{"compound": "Sc6Sb3TeSe2", "space_group": "C2/m", "method": "r2SCAN", "interband part of Im ε(ω) at a photon energy of 0.5 eV": 12, "interband part of Im ε(ω) at a photon energy of 0.75 eV": 5.1, "interband part of Im ε(ω) at a photon energy of 1 eV": 5.2, "interband part of Im ε(ω) at a photon energy of 1.25 eV": 6.8, "interband part of Im ε(ω) at a photon energy of 1.5 eV": 8.2, "interband part of Im ε(ω) at a photon energy of 2 eV": 8.8}
{"compound": "Bi4 S1 Y5", "space_group": "I4/m", "method": "r²SCAN+rVV10", "interband part of Im ε(ω) at a photon energy of 3 eV": 11, "interband part of Im ε(ω) at a photon energy of 5 eV": 9.2}
{"compound": "Fe1 Pd8", "space_group": "I4/mmm", "method": "r2SCAN", "interband part of Im ε(ω) at a photon energy of 0.5 eV": 75, "interband part of Im ε(ω) at a photon energy of 0.75 eV": 53, "interband part of Im ε(ω) at a photon energy of 1 eV": 50, "interband part of Im ε(ω) at a photon energy of 1.25 eV": 44, "interband part of Im ε(ω) at a photon energy of 1.5 eV": 38, "interband part of Im ε(ω) at a photon energy of 2 eV": 21}
{"compound": "LiCaPb", "space_group": "P-6m2", "method": "r2SCAN", "interband part of Im ε(ω) at a photon energy of 3 eV": 7.3, "interband part of Im ε(ω) at a photon energy of 5 eV": 4.8}
{"compound": "Fe6 Ge1 Ir1", "space_group": "R-3m", "method": "r2SCAN", "interband part of Im ε(ω) at a photon energy of 0.5 eV": 61, "interband part of Im ε(ω) at a photon energy of 0.75 eV": 41, "interband part of Im ε(ω) at a photon energy of 1 eV": 47, "interband part of Im ε(ω) at a photon energy of 1.25 eV": 32, "interband part of Im ε(ω) at a photon energy of 1.5 eV": 28, "interband part of Im ε(ω) at a photon energy of 2 eV": 22}
{"compound": "La6ZnN2", "space_group": "I4/mmm", "method": "r²SCAN+rVV10", "interband part of Im ε(ω) at a photon energy of 0.5 eV": 88, "interband part of Im ε(ω) at a photon energy of 0.75 eV": 48, "interband part of Im ε(ω) at a photon energy of 1 eV": 30, "interband part of Im ε(ω) at a photon energy of 1.25 eV": 26, "interband part of Im ε(ω) at a photon energy of 1.5 eV": 24, "interband part of Im ε(ω) at a photon energy of 2 eV": 11}
{"compound": "Ag9 Ca2 Y1", "space_group": "R-3m", "method": "r2SCAN", "interband part of Im ε(ω) at a photon energy of 3 eV": 2.8, "interband part of Im ε(ω) at a photon energy of 5 eV": 4.4}
{"compound": "Cu1 Ir4 Rh5", "space_group": "P4/mmm", "method": "r2SCAN", "interband part of Im ε(ω) at a photon energy of 0.5 eV": 234, "interband part of Im ε(ω) at a photon energy of 0.75 eV": 110, "interband part of Im ε(ω) at a photon energy of 1 eV": 67, "interband part of Im ε(ω) at a photon energy of 1.25 eV": 52, "interband part of Im ε(ω) at a photon energy of 1.5 eV": 42, "interband part of Im ε(ω) at a photon energy of 2 eV": 36}
{"compound": "Au1 Fe3 N1", "space_group": "Pm-3m", "method": "r2SCAN", "interband part of Im ε(ω) at a photon energy of 0.5 eV": 46, "interband part of Im ε(ω) at a photon energy of 0.75 eV": 36, "interband part of Im ε(ω) at a photon energy of 1 eV": 34, "interband part of Im ε(ω) at a photon energy of 1.25 eV": 19, "interband part of Im ε(ω) at a photon energy of 1.5 eV": 18, "interband part of Im ε(ω) at a photon energy of 2 eV": 18}
{"compound": "Ge6 V6 Zr1", "space_group": "P6/mmm", "method": "r2SCAN", "interband part of Im ε(ω) at a photon energy of 0.5 eV": 54, "interband part of Im ε(ω) at a photon energy of 0.75 eV": 54, "interband part of Im ε(ω) at a photon energy of 1 eV": 38, "interband part of Im ε(ω) at a photon energy of 1.25 eV": 33, "interband part of Im ε(ω) at a photon energy of 1.5 eV": 28, "interband part of Im ε(ω) at a photon energy of 2 eV": 19}
{"compound": "Se3 Si1 Te4 Y8", "space_group": "R-3m", "method": "r²SCAN+rVV10", "interband part of Im ε(ω) at a photon energy of 3 eV": 5.0, "interband part of Im ε(ω) at a photon energy of 5 eV": 8.6}
{"compound": "Ag1 Al5 Ga6", "space_group": "C2/m", "method": "r2SCAN", "interband part of Im ε(ω) at a photon energy of 0.5 eV": 183, "interband part of Im ε(ω) at a photon energy of 0.75 eV": 96, "interband part of Im ε(ω) at a photon energy of 1 eV": 60, "interband part of Im ε(ω) at a photon energy of 1.25 eV": 50, "interband part of Im ε(ω) at a photon energy of 1.5 eV": 46, "interband part of Im ε(ω) at a photon energy of 2 eV": 36}